ligand-exchange intermediate for IrCl3(g) + SiH2Cl2(g) → IrHCl2(g) + SiHCl3(g), triplet, whose only reacting bonds are the old Ir-Cl and the new Ir-H / ωB97X-D3(BJ) / Si-Cl distance (bond that the reaction forms): 3.07 Å / Si-Cl Mayer bond order (bond that the reaction forms): 0.10
the transition state of the gas-phase protolysis SiHCl(NH2)2 + NH3 → SiH(NH2)3 + HCl, singlet path, step 1 of 2 / ωB97X-D3(BJ) / Si-Cl distance (bond that the reaction breaks): 2.91 Å / Si-Cl Mayer bond order (bond that the reaction breaks): 0.26 / H-N distance (bond that the reaction breaks): 1.06 Å / H-N Mayer bond order (bond that the reaction breaks): 0.82 / Si-N distance (bond that the reaction forms): 1.87 Å / Si-N Mayer bond order (bond that the reaction forms): 0.78